When neutral copper at an interstitial site in ordered Sn<sub>0.125</sub>Si<sub>0.875</sub> (space group Cmm2, orthorhombic) (24-atom host supercell) is calculated with PBEsol, the calculated E<sub>LUMO</sub> − E<sub>HOMO</sub> is 0.000 eV.
When neutral antisite tellurium on the antimony sublattice (3-fold site) in Bi<sub>2</sub>SbTe<sub>3</sub> (space group P3m1, trigonal) (36-atom host supercell) is calculated with r²SCAN+D3(BJ), the calculated E<sub>LUMO</sub> − E<sub>HOMO</sub> is 0.000 eV.
We ran LAK on molybdenum diphosphide (space group P6<sub>3</sub>/mmc, hexagonal) and found that its calculated E<sub>LUMO</sub> − E<sub>HOMO</sub> is 0.141 eV.
We ran PBE on a gold dopant on a nickel site in half-Heusler LuNiBi (space group F-43m, cubic) (Au doping level: 25%) and found that its calculated E<sub>LUMO</sub> − E<sub>HOMO</sub> is 0.000 eV.
We ran HSEsol on a neutral oxygen-site vacancy (site 2 of 2) in ZnFe<sub>2</sub>HfO<sub>6</sub> (space group R3, rhombohedral) (40-atom host supercell) and found that its calculated E<sub>LUMO</sub> − E<sub>HOMO</sub> is 1.153 eV, its total spin moment m<sub>s</sub> of the cell is 0.000 μB and its largest atomic spin magnetic moment is 3.954 μB.
When In<sub>2</sub>Ga<sub>3</sub>AlSb<sub>6</sub> (space group P1, triclinic) is calculated with SCAN, the calculated E<sub>LUMO</sub> − E<sub>HOMO</sub> is 0.000 eV.
When Sb substituting for Ge (site 3 of 11) in Ge11Si (space group P1) (1 in 22) is calculated with PBEsol, the calculated E<sub>LUMO</sub> − E<sub>HOMO</sub> is 0.000 eV.
When a silicon dopant on a gallium site (next to 1 As and 3 P) in InGa<sub>2</sub>PAs<sub>2</sub> (space group P3m1, trigonal) (Si doping level: 12.5%) is calculated with HSEsol, the calculated E<sub>LUMO</sub> − E<sub>HOMO</sub> is 0.000 eV.
We ran WC on an indium dopant on a cadmium site (next to 1 Se and 3 Te) in ordered CdS<sub>0.2</sub>Se<sub>0.4</sub>Te<sub>0.4</sub> (space group R3m, rhombohedral) (In doping level: 20%) and found that its calculated E<sub>LUMO</sub> − E<sub>HOMO</sub> is 0.000 eV.
We ran PBEsol on a lead dopant on an indium site (site 2 of 2) in ordered In<sub>0.4</sub>Ga<sub>0.6</sub>Sb (space group Cm, monoclinic) (on 1 of 6 sublattice sites) and found that its calculated E<sub>LUMO</sub> − E<sub>HOMO</sub> is 0.000 eV.
We ran HSE06 on a neutral aluminum-site vacancy (site 2 of 2) in GaAl<sub>2</sub>N<sub>3</sub> (space group P6<sub>3</sub>mc, hexagonal) (48-atom host supercell) and found that its calculated E<sub>LUMO</sub> − E<sub>HOMO</sub> is 1.130 eV, its total spin moment m<sub>s</sub> of the cell is 3 μB and its largest atomic spin magnetic moment is 0.554 μB.
We ran LDA on the neutral phosphorus self-interstitial in NiSi<sub>3</sub>P<sub>4</sub> (space group I-42m, tetragonal) (32-atom host supercell) and found that its calculated E<sub>LUMO</sub> − E<sub>HOMO</sub> is 0.000 eV.
When a vanadium dopant on a molybdenum site (site 1 of 2) in ordered W<sub>0.5</sub>Mo<sub>0.5</sub>Si<sub>2</sub> (space group P2, monoclinic) (on 1 of 6 sublattice sites) is calculated with vdW-DF-C09, the calculated E<sub>LUMO</sub> − E<sub>HOMO</sub> is 0.000 eV.
We ran PW91 on an aluminum dopant on a tin site in NaSnP (space group P6<sub>3</sub>mc, hexagonal) (on 1 of 8 sublattice sites) and found that its calculated E<sub>LUMO</sub> − E<sub>HOMO</sub> is 0.000 eV.
We ran PBEsol on a neutral zirconium-site vacancy (site 1 of 2) in ordered Hf<sub>0.25</sub>Zr<sub>0.75</sub>O<sub>2</sub> (space group Amm2, orthorhombic) (24-atom host supercell) and found that its calculated E<sub>LUMO</sub> − E<sub>HOMO</sub> is 0.000 eV.
We ran r²SCAN+D3(BJ)-ATM on the neutral tin self-interstitial in ordered ZrSnS<sub>3.5</sub>Se<sub>0.5</sub> (space group Cm, monoclinic) (24-atom host supercell) and found that its calculated E<sub>LUMO</sub> − E<sub>HOMO</sub> is 0.000 eV.
When Cl substituting for S (site 3 of 4) in HfZrTi2S8 (space group P2/m) (12.5% Cl) is calculated with r2SCAN, the calculated E<sub>LUMO</sub> − E<sub>HOMO</sub> is 0.000 eV.
When ordered In<sub>0.5</sub>Ga<sub>0.5</sub>As<sub>0.75</sub>Sb<sub>0.25</sub> (space group R3m, rhombohedral) is calculated with r2SCAN, the calculated E<sub>LUMO</sub> − E<sub>HOMO</sub> is 0.000 eV.
We ran LDA on a silicon dopant on an indium site (site 3 of 3) in ordered In<sub>0.75</sub>Ga<sub>0.25</sub>Se (space group P3m1, trigonal) (Si doping level: 16.7%) and found that its calculated E<sub>LUMO</sub> − E<sub>HOMO</sub> is 0.000 eV.
When Si<sub>5</sub>C<sub>3</sub> (space group P-43m, cubic) is calculated with HSE06, the calculated E<sub>LUMO</sub> − E<sub>HOMO</sub> is 0.000 eV.
When an indium dopant on a zinc site in zinc thiochromite (space group I4<sub>1</sub>/amd, tetragonal) (on 1 of 4 sublattice sites) is calculated with PBE (remark: doubtful: the moment doesn't fit the electron count, so bands are partly filled on this k-mesh), the calculated E<sub>LUMO</sub> − E<sub>HOMO</sub> is 0.000 eV.
When P substituting for O (site 4 of 4) in KLaTi2O6 (space group Pmm2) (1 in 24) is calculated with PBE, the calculated E<sub>LUMO</sub> − E<sub>HOMO</sub> is 0.568 eV.
We ran PBE on O substituting for N in spinel Sn3N4 (space group Fd-3m) (6.25% O) and found that its calculated E<sub>LUMO</sub> − E<sub>HOMO</sub> is 0.000 eV.
When a nitrogen dopant on an oxygen site (next to 3 O, 2 Ta and 2 Y) in yttrium orthotantalate (space group P2<sub>1</sub>, monoclinic) (on 1 of 16 sublattice sites) is calculated with HSE06, the calculated E<sub>LUMO</sub> − E<sub>HOMO</sub> is 2.492 eV, the total spin moment m<sub>s</sub> of the cell is 1 μB and the largest atomic spin magnetic moment is 0.517 μB.
We ran PBE on the neutral aluminum self-interstitial in In<sub>2</sub>AlPAs<sub>2</sub> (space group P3m1, trigonal) (24-atom host supercell) and found that its calculated E<sub>LUMO</sub> − E<sub>HOMO</sub> is 0.000 eV.
We ran LDA on a mercury dopant on a gallium site in ordered CuIn<sub>0.5</sub>Ga<sub>0.5</sub>O<sub>2</sub> (space group Pmma, orthorhombic) (on 1 of 4 sublattice sites) and found that its calculated E<sub>LUMO</sub> − E<sub>HOMO</sub> is 0.000 eV.
We ran HSE06 on neutral antisite tungsten on the tellurium sublattice in ordered W<sub>0.5</sub>Mo<sub>0.5</sub>STe (space group P-6m2, hexagonal) (24-atom host supercell) (remark: doubtful: the step to a band edge, which was taken from another method's bands, may not hold here) and found that its calculated E<sub>LUMO</sub> − E<sub>HOMO</sub> is 0.000 eV.
We ran HSE06@PBE on a phosphorus dopant on an oxygen site (site 2 of 10) in MgGe<sub>2</sub>O<sub>5</sub> (space group Pc, monoclinic) (on 1 of 20 sublattice sites) and found that its calculated E<sub>LUMO</sub> − E<sub>HOMO</sub> is 1.666 eV, its total spin moment m<sub>s</sub> of the cell is 1 μB and its largest atomic spin magnetic moment is 0.287 μB.
We ran PBE on a nitrogen dopant on a carbon site (site 2 of 3) in Sn<sub>2</sub>Si<sub>4</sub>C<sub>3</sub>Ge<sub>3</sub> (space group P3m1, trigonal) (N doping level: 16.7%) and found that its calculated E<sub>LUMO</sub> − E<sub>HOMO</sub> is 0.000 eV.
We ran PBE+D3(BJ) on an antimony dopant on a tellurium site in TlGaSeTe (space group P-6m2, hexagonal) (on 1 of 8 sublattice sites) and found that its calculated E<sub>LUMO</sub> − E<sub>HOMO</sub> is 0.000 eV.
When In<sub>4</sub>Al<sub>2</sub>P<sub>3</sub>Sb<sub>3</sub> (space group P3m1, trigonal) is calculated with PBEsol, the calculated E<sub>LUMO</sub> − E<sub>HOMO</sub> is 0.000 eV.
We ran PBE on a cadmium dopant on a gallium site (site 2 of 4) in Ga<sub>2</sub>AlSb<sub>3</sub> (space group P1, triclinic) (on 1 of 8 sublattice sites) and found that its calculated E<sub>LUMO</sub> − E<sub>HOMO</sub> is 0.000 eV.